First-principles data

crystal	case	method	remark	result
pristine (111) facet of Au	ordered monolayer of the carboxylic acid C8H8O2 (R-COOH → RCOO* + ½ H2, R = benzyl), 3.43 molecules per nm², 1 per cell	optB88-vdW on rev-vdW-DF2 geometries	not checked against measurements; without the herringbone reconstruction	reaction energy per molecule relative to the uncoated surface and gas-phase molecules (negative = favorable) -0.48 eV
clean (110) facet of NiAl	ordered monolayer of the thiol C6HF5S (R-SH → RS* + ½ H2, R = pentafluorophenyl), 4.33 molecules per nm², 2 per cell	BEEF-vdW on rev-vdW-DF2 geometries	not checked against measurements	reaction energy per molecule relative to the uncoated surface and gas-phase molecules (negative = favorable) -0.91 eV; bare-substrate work function 4.89 eV
bare wurtzite ZnO(101̄0)	ordered monolayer of the thiol C12H10S (R-SH → RS* + H*, R = biphenyl-4-yl, H* on a surface anion), 3.98 molecules per nm², 2 per cell	BEEF-vdW on rev-vdW-DF2 geometries	not checked against measurements	reaction energy per molecule relative to the uncoated surface and gas-phase molecules (negative = favorable) -2.16 eV
pristine (111) facet of Ir	ordered monolayer of C6H6O (R-OH → RO* + ½ H2, R = phenyl), 3.93 molecules per nm², 2 per cell	BEEF-vdW on rev-vdW-DF2 geometries	not checked against measurements; a thicker slab probably binds a little more strongly; a ring has leant over, and binds through its carbons	reaction energy per molecule relative to the uncoated surface and gas-phase molecules (negative = favorable) -0.15 eV
pristine (111) facet of Al	ordered monolayer of the phosphonic acid C6H7O3P (R-PO(OH)2 → RPO3* + H2, R = phenyl), 4.15 molecules per nm², 2 per cell	BEEF-vdW on rev-vdW-DF2 geometries	not checked against measurements; a thicker slab binds a little more weakly	reaction energy per molecule relative to the uncoated surface and gas-phase molecules (negative = favorable) -3.27 eV
bare rutile TiO₂(110)	ordered monolayer of the phosphonic acid C11H23O3P (R-PO(OH)2 → RPO3H* + H*, R = undec-10-enyl, H* on a surface anion), 3.49 molecules per nm², 2 per cell	BEEF-vdW on rev-vdW-DF2 geometries	not checked against measurements; sensitive to the slab's thickness; protons moved, so the layer isn't quite the equation's product	reaction energy per molecule relative to the uncoated surface and gas-phase molecules (negative = favorable) -2.38 eV